Calculated properties

lanthanum interstitial in amorphous In2O3, charge state +3, EF at midgap, averaged over the lowest-energy site of each cell by DD-PBE0 on r²SCAN geometries (remark: not checked against measurements; a learned potential made the glass) -> incorporation energy relative to an isolated La atom -12.94 eV
monoclinic hafnia, complex formed by Sr substituting for Hf and the Cu interstitial (Sr_Hf–Cu_i), charge +2, spin 1/2, about C1 symmetry, nucleus: Hf with 7 O at 2.01 to 2.33 Å, 2.08 Å from the atom with the most spin by HSE06 (remark: the isotropic part lacks core polarization) -> isotropic component of the ¹⁷⁷Hf hyperfine tensor -27.0 MHz, ¹⁷⁷Hf anisotropic hyperfine parameter b (A∥ = a + 2b) -0.80 MHz
indium zinc oxide (amorphous, 5 In per 1 Zn), O atom (bonded to 4 In; 3.97 Å from the defect) at an O vacancy (charge +2; the missing O was bonded to 4 In; nearest metals In at 2.2 Å, In at 2.2 Å, In at 2.4 Å, In at 2.4 Å and In at 3.0 Å) by LAK on r²SCAN geometries (remark: such values missed their lab check; a learned potential made the glass; the sign means little, as η is near 1) -> electric quadrupole coupling constant C_Q of the O-17 nucleus 1.90 MHz
amorphous In-Ga-Zn oxide (In:Ga:Zn = 2:3:1), Ga atom (bonded to 4 O; to 5 O without the defect; 2.68 Å from the defect) at interstitial H (charge +1; as a hydroxyl; nearest metals Ga at 2.4 Å, Ga at 2.7 Å, Ga at 2.7 Å, Ga at 3.4 Å and In at 3.5 Å) by r2SCAN (remark: such values missed their lab check; a learned potential made the glass) -> ⁷¹Ga quadrupolar coupling constant C_Q 23.0 MHz, EFG asymmetry parameter η 0.60
ordered Hf0.5Zr0.5O2 (Pc), O self-interstitial (O_i), overall spin moment 0 μB when the defect charge is +2, 1 μB when it is +1, metastable arrangement when it is +2 by DD-r²SCAN (remark: one charge is never the lowest (negative U); one vibration describes it poorly; such values missed their lab check) -> ħΩ (charge +2, +2/+1 configuration coordinate) 59 meV, Huang–Rhys factor for lattice relaxation after the charge-state change +2 → +1, evaluated in charge state +1 150, ħΩ (charge +1, +2/+1 configuration coordinate) 29 meV, full width at half maximum of the emission band at 0 K for electron capture at charge +2 1.02 eV
wurtzite aluminum nitride (P63mc), complex formed by Y substituting for Al and a vacant N site (YAl–VN), charge q = -1, electron spin 1, symmetry ≈ Cs by r²SCAN on HSE06 geometries (remark: the ground state is unsure) -> total aluminum spin population 1.01 electrons, total nitrogen spin population 0.50 electrons, total yttrium spin population 0.49 electrons
interstitial oxygen close to the interface of m-HfO2(001) with amorphous SiO2, depth of 5.4 Å in amorphous SiO2 from interface 2, 2 Si neighbor(s) in charge state 0, 2 Si neighbor(s) in charge state -2 by r2SCAN (remark: one site in one model; a metastable level in HSE06; the defect moves or rebonds away from this site; the same calculation in HSE06 missed its lab check) -> thermodynamic transition level ε(0/-1) referenced to the valence band maximum of monoclinic HfO2 1.61 eV
indium zinc oxide (amorphous, 1 In per 5 Zn), O atom (neighbours Zn at 1.95 Å (which has 4 O), Zn at 1.96 Å (4 O), Zn at 2.17 Å (5 O), In at 2.18 Å (6 O); 3.18 Å from the defect) at an O vacancy holding one H (charge +1; as H on metal; the missing O was bonded to 4 Zn; nearest metals Zn at 1.9 Å, Zn at 2.0 Å, Zn at 2.1 Å, Zn at 3.1 Å and Zn at 3.1 Å) by HSE06 ΔSCF on r²SCAN geometries (remark: not checked against measurements; a learned potential made the glass; without the cell's charged background, about 0.2 eV higher per unit of positive charge) -> EB(O 1s) − ⟨EB(O 1s, defect-free film)⟩ -0.64 eV
amorphous Ga-Zn oxide (Ga:Zn = 2:1), O atom (bonded to 2 Ga and 1 Zn; to 2 Ga and 2 Zn without the defect; 2.83 Å from the defect) at an O vacancy (charge 0; the missing O was bonded to 2 Ga and 2 Zn; nearest metals Zn at 2.1 Å, Ga at 2.2 Å, Ga at 2.2 Å, Zn at 2.3 Å and Ga at 3.5 Å) by LAK on r²SCAN geometries (remark: such values missed their lab check; a learned potential made the glass) -> electric quadrupole coupling constant C_Q of the O-17 nucleus 4.25 MHz
second reaction intermediate of aqueous-phase cleavage of Ti(OH)F2-OTi(OH)3, a TiO2 cluster model, at the Ti-O bond by the F⁻ anion, 3 further explicit waters, etchant at 1 mol/L, a path on which the metal first binds the new group; at this point: with the bond whole and a new group other than water on the metal by B3LYP-D4/C-PCM -> titanium–oxygen separation along the bond to the leaving group 2.042 angstrom
shorted parallel-plate capacitor made of (0001)-oriented WZ Zn0.67Mg0.33O and (001)-oriented, aluminum-terminated NiAl electrodes, 8 cation planes, zigzag-chain ordered alloy of the minority cation, CsCl-type NiAl clamped to the film's in-plane lattice parameter, single-domain film by r²SCAN+rVV10 (remark: not checked against measurements; an interface reacted; sensitive to the k-mesh; carriers spilled into the film in r2SCAN+rVV10, so barriers and fields reflect a pinned band edge, not the interface) -> mid-film electric displacement 84.9 μC/cm2
B at the coincidence interface of Mo(110) with β-Si3N4(0001), most stable interstitial site, one solute atom per 1.05 nm², matched at 15:2 surface cells, rotated by 19.5°, Si3N4 strained by 3.6% and 1.5% by r2SCAN (remark: not checked against measurements; an idealized interface, with no sites tried inside the Si3N4) -> segregation energy with respect to the interstitial solute in bulk Mo (negative if bound) -2.08 eV
SiO2 on (11-20) 4H-SiC, O vacancy with added H (charge -1; 0.8 Å into the amorphous SiO2 from the interface; nearest its centre are O at 1.2 Å, Si at 1.3 Å and H at 1.3 Å) in a stack by PBEsol on HSE06 geometries (remark: atoms' shifts narrowly missed their lab check; one small model of the interface; its carriers may lie in a trap of the stack's own; the passivant doesn't stay bonded at the defect) -> defect-induced O 1s BE shift in the initial-state approximation (one atom, 1.2 Å from the defect center) -1.69 eV, defect-induced Si 2p BE shift in the initial-state approximation (one atom, 1.3 Å from the defect center) -0.73 eV, defect-induced Si 2p BE shift in the initial-state approximation (one atom, 2.2 Å from the defect center) -0.62 eV, defect-induced C 1s BE shift in the initial-state approximation (one atom, 2.5 Å from the defect center) -3.21 eV, defect-induced O 1s BE shift in the initial-state approximation (one atom, 2.6 Å from the defect center) -0.77 eV, defect-induced O 1s BE shift in the initial-state approximation (one atom, 2.8 Å from the defect center) -0.34 eV
a parallel bilayer of CdI2-type ZnBr2 on HfSe2 in AbC BcA stacking, sites lettered from the bottom, anions in capitals, strained to a common lattice by optB86b-vdW (remark: not checked against measurements; sensitive to the choice of valence shells) -> interlayer sliding energy measured from the AbC AbC registry 11.18 meV per unit cell, perpendicular distance between facing atomic planes of neighbouring layers 3.232 angstrom
H diffusion along the coincidence interface of Ir(111) with O-terminated α-quartz SiO2(0001), matched at 13:4 surface cells, rotated by 13.9°, SiO2 strained by -0.4% and -0.4% by RPBE (remark: the same calculation in r2SCAN missed its lab check; an idealized interface) -> segregation energy, E_seg, with respect to the most stable bulk site in Ir (negative for attraction) -2.08 eV
amorphous In-Zn oxide (In:Zn = 2:1), In atom (with a share of the trapped electrons; neighbours O at 2.15, 2.17, 2.35 and 2.47 Å; nearest metal Zn at 2.82 Å; 6.72 Å from the defect) at interstitial H (charge -1; as a hydroxyl; nearest metals Zn at 2.5 Å, In at 2.5 Å, Zn at 2.5 Å, In at 2.9 Å and Zn at 3.1 Å) by HSE06 on r²SCAN geometries (remark: such values missed their lab check, which had only other elements; a learned potential made the glass; it may ionize in a larger cell; metals trap two of the electrons, and in HSE06 such forms are almost never as stable as charge +1) -> indium-115 quadrupolar coupling C_Q -329 MHz, EFG asymmetry parameter η 0.57
reaction Ti(CH3)2Cp2(g) + SiH3CH3(g) → TiSi(s) + 16/7 CpH(g) + H2(g) + 11/7 CH4(g) by RPBE//rev-vdW-DF2 (remark: this method missed its lab check, putting depositions too far uphill) -> E_elec(products) − E_elec(reactants) -0.28 eV, thermodynamic driving force as ΔG of reaction at 200 °C, each gas at 1 bar -2.11 eV, thermodynamic driving force as ΔG of reaction at 300 °C, each gas at 1 bar -2.48 eV, thermodynamic driving force as ΔG of reaction at 400 °C, each gas at 1 bar -2.83 eV
CuAu-I ordered In0.5Ga0.5As (P-4m2), Pd substituting for Ga (PdGa), spin magnetic moments of 1 and 0 μB in charge states 0 and -1, respectively by DD-r²SCAN (remark: such values missed their lab check) -> reorganisation energy λ for q = 0, starting at the q = -1 equilibrium geometry 0.14 eV, Huang–Rhys factor for lattice relaxation after the charge-state change -1 → 0, evaluated in charge state 0 14, ħΩ (charge 0, 0/-1 configuration coordinate) 9 meV, reorganisation energy λ for q = -1, starting at the q = 0 equilibrium geometry 0.12 eV, Huang–Rhys factor for lattice relaxation after the charge-state change 0 → -1, evaluated in charge state -1 13, ħΩ (charge -1, 0/-1 configuration coordinate) 8 meV
reaction Al(hfac)(CH3)2* → Al(CH3)2* + hfac* on Al/Cu-terminated θ-CuAl2(101), hfac: hexafluoroacetylacetonate by r²SCAN+rVV10//rev-vdW-DF2 (remark: the same calculation in rev-vdW-DF2 missed its lab check; no saddle, and the path may rise further) -> barrier along the proposed path, relative to the adsorbed reactant 0.87 eV, maximum energy along the proposed reaction path, relative to the gas-phase reactant -1.15 eV
(010)-oriented NiSi (Pnma axes, b shortest) with 14.2 sulfur atoms per square nanometer adsorbed on its previously bare surface, 1.13 nm² surface cell by r²SCAN+rVV10 (remark: a rebuilt layer, which a real surface needn't reach; the starting surface has a lower form) -> broken back-bond count per simulation cell 22
amorphous oxide with a metal composition of In:Ga:Zn = 10:1:1, In atom (bonded to 5 O; 3.54 Å from the defect) (the higher in coupling of 2 such) at an O vacancy (charge 0; the missing O was bonded to 3 In and 1 Ga; nearest metals Ga at 1.7 Å, In at 1.9 Å, In at 2.4 Å, In at 2.9 Å and In at 3.5 Å) by LAK on r²SCAN geometries (remark: such values missed their lab check, which had only other elements; a learned potential made the glass) -> indium-115 quadrupolar coupling C_Q -148 MHz
the reaction CH3CH2OH* → CH3CHOH* + H* on Ru(0001) precovered with 1.3 hfac per nm², 1.59 nm² cell, hfac: hexafluoroacetylacetonate by rev-vdW-DF2 (remark: this method missed its lab check on clean surfaces' barriers; the clean surface's cell may differ in width) -> ΔETS relative to the clean surface (gas-phase reference for both) -0.29 eV
crystalline germanium (Fd-3m) with 6.8×10²⁰ cm⁻³ of beryllium impurities occupying 1.56% of the lattice sites, neutral dopants in a periodic supercell, undoped r2SCAN lattice parameters, without SOC, CBM taken at L by r2SCAN (remark: not checked against measurements) -> Fermi level position below the VBM in a rigid-band model of the undoped host with the same number of holes 0.495 eV, g(EF) of the undoped host in the rigid-band model at equal hole concentration 4.8e+21 per eV per cm³
rutile titania (P42/mnm), Ru substituting for Ti (RuTi), charge 0, spin 1, about D2h symmetry, nucleus: O with 1 Ru at 1.95 Å and 2 Ti at 1.99 Å, 1.95 Å from the atom with the most spin, mean of 2 alike by HSE06 -> a_iso(¹⁷O) -0.95 MHz, ¹⁷O anisotropic HFCC A_aniso (A∥ = A_iso + 2A_aniso) 4.42 MHz, quadrupolar coupling constant χ of oxygen-17 -3.61 MHz, EFG asymmetry parameter η 0.57, site spin magnetisation (Voronoi-cell integration) 0.106 electrons, local s-channel spin population (PAW-sphere projection) 0.001 electrons
amorphous oxide with a metal composition of In:Ga:Zn = 2:1:1, Zn atom (bonded to 3 O; to 4 O without the defect; 3.50 Å from the defect) at an O vacancy with one H 2.1 Å away (charge -1; as H on metal; the missing O was bonded to 2 In and 1 Ga; the metals nearest to the vacant site are Ga at 1.5 Å, In at 1.7 Å, In at 2.3 Å, Ga at 3.8 Å and In at 3.9 Å) by HSE06 on r²SCAN geometries (remark: such values missed their lab check; a learned potential made the glass; metals trap two of the electrons, and in HSE06 such forms are almost never as stable as charge +1) -> ⁶⁷Zn quadrupole coupling constant (C_Q) 49.0 MHz
solute W atom at the [1-10] symmetric tilt CSL boundary Σ27(115) in fcc Cu, solute at the most compressed Cu site of the GB, 1 atom per 1.00 nm² by r2SCAN (remark: this method missed its lab check) -> solute segregation energy, referenced to a substitutional site in bulk Cu (negative values favour segregation) 0.25 eV
abstraction Si(OCH3)4(g) + NH2(g) → Si(OCH2)(OCH3)3(g) + NH3(g) by r²SCAN-D4//ωB97X-D3(BJ) (remark: the same calculation in ωB97M-V missed its lab check on activation energies) -> Δ‡H at 298 K (doublet PES, referenced to separated reactants) -0.5 kJ mol⁻¹
one Ar atom on free-standing monolayer 1H-WS2 with a vacancy of one W and three of its S neighbours (cut from the upper face), at the top of the permeation barrier by r²SCAN+rVV10 (remark: the defect has reconstructed, with an atom moved to another site; within the noise) -> imaginary frequency along the reaction coordinate with the sheet fixed 46 1/cm
indium gallium oxide (amorphous, 2 In per 1 Ga), O atom (bonded to 2 In and 2 Ga; 3.91 Å from the defect) at an O vacancy (charge +2; the missing O was bonded to 3 In; nearest metals In at 2.2 Å, In at 2.3 Å, In at 2.5 Å, In at 3.4 Å and In at 3.4 Å) by LAK on r²SCAN geometries (remark: such values missed their lab check; a learned potential made the glass) -> electric quadrupole coupling constant C_Q of the O-17 nucleus -1.39 MHz
bare (10-10) face of beta-Si3N4, Cl atom (bonded to Si; one of 3 alike) of intact adsorbed SiCl4, coverage 0.76 × 10¹⁴ cm⁻² by r²SCAN on r²SCAN+rVV10 geometries (remark: at best metastable, as a reacted form is lower) -> ground-state Bader charge of Cl -0.70 e, atoms-in-molecules (AIM) charge on Cl with the core vacancy present and its charge counted 0.04 e, change in adsorbate Bader electron population from the ground state to the core-hole state (overestimates electron transfer) 0.10, initial-state Cl 2p3/2 CLS range over like atoms (max − min) 0.26 eV
C2/m β-Ga2O3 with 5.56% I-for-O substitution (3.2×10²¹ dopants per cm³), periodic array of neutral dopants, site beside 3 Ga (1 of them tetrahedral), at the undoped r2SCAN lattice by r2SCAN (remark: the same calculation in HSE06 missed its lab check) -> relative change in optical effective mass due to spin-orbit coupling for the undoped host with rigid bands at the same electron density 0.0 %
zinc-blende Si0.5Ge0.5, Mn interstitial (Mn_i), an ordered alloy, charge 0, spin 3/2, about C3v symmetry, nucleus: Si with 4 Ge at 2.39 to 2.48 Å and 1 Mn at 2.45 Å, 2.45 Å from the atom with the most spin, mean of 3 alike by HSE06 (remark: the ground state is unsure) -> site spin magnetisation (Voronoi-cell integration) -0.004 electrons, local s-channel spin population (PAW-sphere projection) -0.009 electrons, PAW-sphere p spin population of the atom 0.003 electrons, integrated d spin density inside the atomic PAW sphere -0.003 electrons